DFT-r2SCAN run on MgCo6GaGe5 [P-6m2] finished: cell volume per atom = 13.1 Å3/atom
DFT-r2SCAN run on Gd3Si3B [Imm2] finished: largest atom-resolved magnetic moment = 7.24 μ_B, magnetization = 0.00 T, magnitude of the spin polarization at the Fermi level = 0.00 %, energy of the lowest non-ferromagnetic order relative to the ferromagnetic state = -11 meV per magnetic atom